Computed values

## GaInZnO4 [R3m], substitutional Li impurity at the Zn site, modeled as ordered, net charge -1 per defect, ignoring phonon scattering by free carriers, mean over all directions
PBEsol (partly with r2SCAN force constants) + T-matrix and Boltzmann transport results
remark: the same calculation in r2SCAN missed its lab check on dopants that give free carriers; the defect's scattering is probably a little low; the real, disordered material conducts heat much less well
lattice thermal conductivity at 300 K (1e17 defects/cm³): 23.2 W/(m K)
lattice thermal conductivity at 300 K (1e18 defects/cm³): 23.2 W/(m K)
lattice thermal conductivity at 300 K (1e19 defects/cm³): 22.9 W/(m K)
lattice thermal conductivity at 300 K (1e20 defects/cm³): 21.0 W/(m K)
lattice thermal conductivity at 300 K (1e21 defects/cm³): 14.7 W/(m K)

## H_i near the interface of nitrided SiO2 with polar-face 4H-SiC, 1.0 Å into the 4H-SiC from interface 1, the Si face, (0001), of 4H-SiC against nitrided SiO2, bonded to 1 C + 1 Si at charge +1, bonded to 2 Si at charge -1
HSE06 results
remark: one site in one model; a metastable level; this method missed its lab check; includes rebonding
vertical level above valence band of 4H-SiC (charge +1 to 0): 3.11 eV
relaxation energy after the vertical transition (charge +1 to 0): 0.89 eV
vertical level above valence band of 4H-SiC (charge 0 to +1): 1.30 eV
relaxation energy after the vertical transition (charge 0 to +1): 0.93 eV
mass-weighted displacement ΔQ between the charge states (+1/0): 5.3 amu^½ Å

## β-Si3N4(0001) with a mixed termination of 6.0 NH2 nm⁻² and 6.0 NH nm⁻², etch step (*N)2(*NH)Zr(NH2) + HF(g) → (*N)2(*NH)ZrF + NH3(g) (HF replacing NH2; Zr in place of the reacting Si atom; the site also has a dative bond to *NH), in-plane cell area of 1.50 nm²
HSE06-D3(BJ)//r2SCAN+rVV10 results
remark: not checked against measurements
reaction energy (from the separated reactants to the separated products): -1.34 eV
reaction energy (from the separated reactants to the adsorbed products, before desorption): -1.81 eV
desorption energy of the gaseous product: 0.46 eV

## amorphous SiO2 with 4.1 OH/nm², reaction [C2F3O2]* + MoCl5 → Cl* + [C2F3O2]MoCl4 at a full inhibitor layer of CF3COOH (bound by CF3COOH + OH* → C2O2F3* + H2O; 3.4 per nm²), less one molecule per cell,, in-plane cell area 1.45 nm², pressure of the gas 10 Pa
transition-state theory on rev-vdW-DF2//r2SCAN+rVV10 results
remark: not checked against measurements; one patch of a glass that a learned potential made; the slab has a lower form; with estimated vibrations
log10 of the rate constant of the reaction from the adsorbed state in s⁻¹ (400 °C): -1.6

## gas-phase electron-impact dissociative ionization e + IrO2I2 → IrOI2⁺ + O + 2e
r2SCAN-D4//ωB97X-D3(BJ) results
remark: not checked against measurements; a ground state's spin is unsure
thermochemical threshold energy at 0 K: 12.44 eV

## Mg3Au [P63/mmc], r2SCAN structure
r2SCAN results
mean Fermi velocity: 10.0 ×10⁵ m/s

## PF3* → PF2* + F* on Co/Si-terminated CoSi(100)
optB88-vdW//rev-vdW-DF2 results
remark: the same calculation in rev-vdW-DF2 missed its lab check
activation barrier from the adsorbed reactant: 0.81 eV
energy of the transition state relative to the gas-phase reactant: -1.03 eV

## gaseous ZnS, name: zinc monosulfide
PBE0-D3(BJ)//ωB97X-D3(BJ) results
remark: not checked against measurements
vertical ionization energy: 8.59 eV
adiabatic ionization energy: 8.54 eV
vertical electron affinity: 2.34 eV
anion vertical detachment energy: 2.43 eV

## Si, Au on a lattice site complexed with H in an interstitial position, charge 0, spin 1, about Cs symmetry, nucleus: Si with 4 Si at 2.36 Å, 5.97 Å from the atom with the most spin, mean of 2 alike
r2SCAN on HSE06 geometries results
remark: the ground state is unsure
net spin on the atom (in its Voronoi cell): 0.036 electrons

## pristine MgO (100) facet, surface Mg atom (bonded to 5 O; 2.2 Å below the adsorbate-free surface's top heavy atom) beside reacted SiMe3Cl (split into C3H9Si (on O) and Cl (on Mg)), coverage 0.71 × 10¹⁴ cm⁻²
HSE06 ΔSCF on r2SCAN+rVV10 geometries results
remark: its lab check passed, but had no case like this; its calibration, in a metal, may not carry over; other products may be lower
core-level Mg 2p3/2 binding energy (from the vacuum level of the adsorbate-free surface, calibrated to one measured line): 53.67 eV

## CHCC(O)CHCCC on Ir(211)
r2SCAN+rVV10//rev-vdW-DF2 results
remark: the same calculation in rev-vdW-DF2 missed its lab check
formation energy (against CH4(g), H2O(g) and H2(g)): 9.35 eV

## the gas-phase reaction AgCl(PMe3) → AgCl + PMe3
ωB97M-V//PBE0-D3(BJ) results
remark: not checked against measurements
bond dissociation enthalpy at 298 K: 168.8 kJ/mol
Gibbs energy of reaction at 298 K and 1 bar: 124 kJ/mol
Gibbs energy of reaction at 500 K and 1 bar: 92 kJ/mol
Gibbs energy of reaction at 700 K and 1 bar: 61 kJ/mol